methylated amorphous SiO2 (a model of SiOCH), with 2.8 Si-CH3 and 1.4 OH per nm², carrying the product of Ru(chd)(CO)3 → Ru(chd)(CO)2* + CO, reaction Ru(chd)(CO)2* + H2 → RuH(CO)2(chd·H)* (and then RuC8H10O2 leaves to the gas), 1.45 nm² cell, gas at 10 Pa
functional: transition-state theory on rev-vdW-DF2//r²SCAN+rVV10
remark: not checked against measurements; one patch of a glass that a learned potential made; the slab may have a lower form
log10 of the first-order rate constant for reaction of the adsorbed species, in s⁻¹, at 250 °C: 6.7